First-principles data

| formula | symmetry | case | theory | remark | result |
|---|---|---|---|---|---|
| Mo1 O10 W1 Zr2 | Cm | N$_\text{O}$ (site 7 of 8), x_N = 5% | PBEsol | - | net spin moment of the cell 1 μB; largest spin moment on one atom 0.413 μB |
| Cd3 Hg1 S1 Te3 | Pm | Sb$_\text{Te}$ (site 2 of 3), 1 out of 12 | PBEsol0 | - | net spin moment of the cell 1 μB; largest spin moment on one atom 0.172 μB |
| B4 N1 P3 | Pmm2 | neutral V$_\text{P}$ (site 2 of 2), 32 atoms per supercell | PBEsol | doubtful: the moment doesn't fit the electron count, so bands are partly filled on this k-mesh | net spin moment of the cell 0.851 μB; largest spin moment on one atom 0.131 μB |
| strontium | Fm$\bar{3}$m | La$_\text{Sr}$, x_La = 6.25% | PBEsol | doubtful | net spin moment of the cell 1.01 μB |
| B2 C1 Se1 | R3m | neutral B$_\text{C}$, 28 atoms per supercell | r2SCAN+rVV10 | doubtful: the moment doesn't fit the electron count, so bands are partly filled on this k-mesh | net spin moment of the cell 0.555 μB; largest spin moment on one atom 0.041 μB |
| ordered ZnS$_{0.5}$Se$_{0.5}$ | P3m1 | Fe$_\text{Zn}$ (next to 3 S and 1 Se), biaxial ε$_∥$ = +3% on (0001), doping level 1/18 | PBE | - | net spin moment of the cell 4.001 μB; largest spin moment on one atom 3.330 μB |
| CrOCl | - | neutral Cl vacancy in a sheet, 24-atom cell | LDA | - | net spin moment of the cell 25 μB; largest spin moment on one atom 3.087 μB |
| As1 Nb4 P5 Ta2 | Imm2 | Zr$_\text{Nb}$ (site 4 of 4), x_Zr = 12.5% | HSEsol | doubtful | net spin moment of the cell 0.014 μB; largest spin moment on one atom 0.003 μB |
| 2H-tungsten disulphide | - | Ga$_\text{W}$, biaxial ε$_∥$ = +4.5% on (0001), doping level 1/8 | PBE+D3(BJ) | doubtful | net spin moment of the cell 0.125 μB; largest spin moment on one atom 0.022 μB |
| Mg3P2 | Ia-3 | Ge substituting for P (site 2 of 2), 1 in 16 | PBE | - | net spin moment of the cell 0.999 μB; largest spin moment on one atom 0.225 μB |
| Co1 Cr4 Mg1 O8 | F$\bar{4}$3m | N$_\text{O}$ (next to 1 Co and 3 Cr), x_N = 6.25% | MS2 | not the ground state | net spin moment of the cell 29 μB; largest spin moment on one atom 2.857 μB |
| defect chalcopyrite cadmium gallium telluride | - | neutral Te$_\text{Ga}$ (site 2 of 2), 35 atoms per supercell | PBEsol | - | net spin moment of the cell 0.999 μB; largest spin moment on one atom 0.197 μB |
| Lu1 O7 Si2 Y1 | C2 | N$_\text{O}$ (site 3 of 4), x_N = 14.3% | r2SCAN | - | net spin moment of the cell 1 μB; largest spin moment on one atom 0.558 μB |
| Bi2 O6 Pb1 Zr1 | R3 | neutral Pb$_\text{Bi}$ (site 2 of 2), 30 atoms per supercell | WC | doubtful: the moment doesn't fit the electron count, so bands are partly filled on this k-mesh | net spin moment of the cell 0.875 μB; largest spin moment on one atom 0.184 μB |
| Al1 Ga1 In2 O6 | P$\bar{6}$m2 | Pb$_\text{In}$, 1 out of 6 | PBEsol | doubtful: the moment doesn't fit the electron count, so bands are partly filled on this k-mesh | net spin moment of the cell 0.680 μB; largest spin moment on one atom 0.111 μB |
| ScInGa2O6 | R3 | neutral Ga vacancy (site 1 of 2), 40-atom cell | r2SCAN | - | net spin moment of the cell 3 μB; largest spin moment on one atom 0.519 μB |
| MoWSe4 | P-6m2 | neutral W vacancy, 24-atom cell | rev-vdW-DF2 | doubtful: the moment doesn't fit the electron count, so bands are partly filled on this k-mesh | net spin moment of the cell 0.748 μB; largest spin moment on one atom 0.102 μB |
| Al1 Cu2 Ga1 O4 | P$\bar{3}$m1 | Hg$_\text{Al}$, 1 out of 4 | PBE | - | net spin moment of the cell 1 μB; largest spin moment on one atom 0.115 μB |
| ordered W$_{0.25}$Mo$_{0.75}$S$_2$ | Pmm2 | neutral Mo$_\text{i}$, 24 atoms per supercell | optB86b-vdW | doubtful | net spin moment of the cell 0.002 μB |
| chromium oxybromide | Pmmn | neutral V$_\text{O}$, 24 atoms per supercell | LDA | - | net spin moment of the cell 24 μB; largest spin moment on one atom 3.106 μB |
| La1 Na1 O6 Zr2 | Imm2 | neutral Na$_\text{La}$, 40 atoms per supercell | r2SCAN | - | net spin moment of the cell 2 μB; largest spin moment on one atom 0.422 μB |
| ordered Mg$_{0.75}$Zn$_{0.25}$O | P4/mmm | N$_\text{O}$ (site 3 of 3), biaxial ε$_∥$ = +1.6% on (001), doping level 1/16 | r2SCAN+D4 | - | net spin moment of the cell 1 μB; largest spin moment on one atom 0.324 μB |
| Ag1 Cs5 Se3 | P31m | neutral V$_\text{Cs}$ (3-fold site), 27 atoms per supercell | LDA | - | net spin moment of the cell 1 μB; largest spin moment on one atom 0.116 μB |
| Cu3Au-type Pt$_3$Ni | - | neutral V$_\text{Ni}$, 32 atoms per supercell | PBE | doubtful | net spin moment of the cell 1.117 μB |